Simulation summary

1. (0001) surface of β-Si3N4 with NH2 and NH coverages of 6.0 and 6.0 nm⁻², V atom (in C6H14O3V; bonded to 3 O, and to N of the surface) of the adsorbed product of the step N-H* + VO(OiPr)3 → N-VO(OiPr)2* + iPrOH, adsorbed at an areal density of 0.67/nm²: r2SCAN on r2SCAN+rVV10 geometries (remark: the product may have lower forms; less sure, as electrons probably drifted into a level that the hole pulls down) q_Bader(V) with the core hole (hole charge included) 1.81 e, adsorbate Bader electron gain in the core-hole state (overstates charge transfer) 0.57
2. RhSi (Pnma), vacancy-mediated migration of vanadium, substitutional on the Rh site, paired with a Rh vacancy, b < a < c setting: DFT (r2SCAN) net atomic charge of V from Bader analysis, lowest-energy state 1.02 e, μ(V) in the lowest-energy state 1.82 μ_B, ground-state relaxation volume -2.3 Å^3, shortest V-Si distance in the lowest-energy state 2.45 Å, shortest V-Rh distance in the lowest-energy state 2.79 Å
3. Ta5N6 (P63/mcm), V migration by the interstitial mechanism: DFT (r2SCAN) net atomic charge of V from Bader analysis, lowest-energy state 1.46 e, μ(V) in the lowest-energy state 2.04 μ_B, ground-state relaxation volume 4.9 Å^3, shortest V-N distance in the lowest-energy state 2.15 Å